First-principles data

* bare Mo(110) slab, surface Mo atom (bonded to 10 Mo, and to C and O of the adsorbate; 0.1 Å above the adsorbate-free surface's top heavy atom) beside intact adsorbed EtCOOH, surface coverage 0.89 nm⁻²: r2SCAN on r2SCAN+rVV10 geometries ground-state partial charge on Mo from Bader analysis 0.29 e, Bader charge on Mo in the core-hole state, including the charge of the hole -0.16 e